Simulation summary

With HSE06, we obtain for monoclinic BeP2O5F2 [C2/c] a computed Eg^dir of 8.29 eV.